DFT results

r2SCAN meta-GGA predicts that Cs2 Ge1 Se3 (C2/m, monoclinic) has an energy of formation of -1.07 eV/atom.
PET-MAD-S 1.6 (machine-learned potential) gives NbGe2 (I4/mmm) a volume of 16.2 Å³/atom.
MACE-MPA-0 (machine-learned potential) predicts that Bi1 Mn2 O7 V1 (Cm, monoclinic) has a lowest optical phonon at the zone centre (negative if imaginary) of 41.09 cm⁻¹.
SCAN gives Mo1 W2 Zr1 (P2/m, monoclinic) (remark: doubtful: it includes the strain energy of another functional's geometry) an energy of formation of 0.10 eV/atom.
r2SCAN meta-GGA gives MnHg2Te3 (Cm) (+4.5% shear strain between [010] and [001]) a largest spin moment on one atom of 4.245 μB.
rev-vdW-DF2 predicts that B5 In1 N6 (P-62m, hexagonal) (pressure: 2 GPa) has a mean electron mass of 0.33 m_e.
DFT (PBEsol) predicts that Co3 Ir4 Ru1 (P2, monoclinic) has a shortest distance from Ir to its first shell of neighbours of 2.583 Å and a longest distance from Ir to its first shell of neighbours of 2.684 Å.
DFT (PBEsol) predicts that SrMnO3 (Pm-3m) (remark: not the ground state) has a shear modulus (Hill average) of 113.8 GPa, a Young's modulus (Hill average) of 283.8 GPa, an elastic constant C11 of 327.9 GPa, an elastic constant C12 of 115.8 GPa, an elastic constant C44 of 119.4 GPa and a largest spin moment on one atom of 2.603 μB. As measured, it has an ordered moment of 2.6 μB (cubic perovskite, for Mn).
r2SCAN meta-GGA gives Ge1 Si1 (R3m, rhombohedral) (+0.5% (0001) biaxial strain) a volume of 21.5 Å³/atom.
DFT (PBE) predicts that Fe3 Ge1 O1 S4 (P-6m2, hexagonal) (+2.4% (0001) biaxial strain) has a strain normal to the (0001) plane of -0.814 %.
PET-OMat-S (machine-learned potential) gives rutile NiF₂ (P4₂/mnm, tetragonal) a lowest optical phonon at the zone centre (negative if imaginary) of 89.71 cm⁻¹.
PET-OMAD-S (machine-learned potential) gives ZrTiN2 (P3m1) (-0.5% biaxial strain in the (0001) plane) an energy relative to the unstrained cell of 0.621 meV/atom and a mean in-plane stress, positive in tension of -1.922 GPa.
DFT (PBEsol) gives Cu1 O4 Se1 (Cmcm, orthorhombic) (uniaxial strain ∥ [100]: +1.5%, transverse dimensions constant) a mean distance to the nearest neighbour of 1.722 Å, a shortest distance from O to its first shell of neighbours of 1.664 Å and a longest distance from O to its first shell of neighbours of 1.704 Å.
DFT (PBEsol) predicts that K2FeCoSe4 (C2) (-1.2% biaxial strain in the (001) plane) has a net moment of 0.13 μB/atom.
DFT-LDA gives O9 Sr3 Ti2 Zr1 (P-3m1, trigonal) (under uniaxial strain of -1.5% in the [0001] direction) a mean electron mass of 0.55 m_e.
DFT (PBE) predicts that Ge2Sb2S2Te3 (Cm) (at 2 GPa) has a volume of 27.9 Å³/atom.
DFT-LDA gives B5 N8 Sb3 (P3m1, trigonal) (remark: doubtful: it includes the strain energy of another functional's geometry) an energy of formation of 0.00 eV/atom.
DFT (PBEsol) predicts that Hg1 Mg1 Na1 Nd1 (F-43m, cubic) (remark: not the ground state) has a bulk modulus of 31 GPa.
r2SCAN+rVV10 gives Fe7 Mo1 (P-6m2, hexagonal) (pressure: 4 GPa) a volume of 10.4 Å³/atom.
DFT (PBEsol) predicts that In2Ga2AlAs5 (R3m) (+1.2% shear strain between [11-20] and [1-100]) has a mean distance to the nearest neighbour of 2.484 Å, a shortest distance from Al to its first shell of neighbours of 2.445 Å and a longest distance from Al to its first shell of neighbours of 2.504 Å.
MEAM (force field) predicts that Ni3 Pd1 (P6₃/mmc, hexagonal) has a volume of 12.1 Å³/atom.
DFT (PBE) gives monoclinic ZrO₂ (-1.5% (001) biaxial strain) a longest distance from Zr to its first shell of neighbours of 2.295 Å and a strain normal to the (001) plane of 1.462 %.
DFT (PBE) predicts that LiCaMg2 (P4/mmm) (+2.4% biaxial strain in the (001) plane) has a volume of 26.6 Å³/atom.
r2SCAN meta-GGA gives Fe2 Sb1 Te1 (P-6m2, hexagonal) a net moment of 0.88 μB/atom.